Calculated properties

PbNb5Se8 (C2/m, No. 12) was studied in r²SCAN, where its root-mean-square Fermi velocity equals 2.85 10⁵ m/s, its plasma frequency along a equals 1.16 eV, its plasma frequency along b equals 2.67 eV and its plasma frequency along c equals 1.06 eV.
The (10-10) face of K3AuS2 (R-3c, No. 167) was studied in r²SCAN, where its surface energy equals 0.36 J/m2.